First-principles data

1. gaseous Ti(OMe)3(OSiMe3)⁺, doublet, cation of: trimethoxo(trimethylsiloxo)titanium: ωB97X-D3(BJ) shortest distance from the central titanium atom to a ligand oxygen atom 1.746 Å, longest centre–ligand distance r_max(Ti–O) 1.913 Å, smallest O–Ti–O bond angle 104 °, largest oxygen–titanium–oxygen bond angle 112 °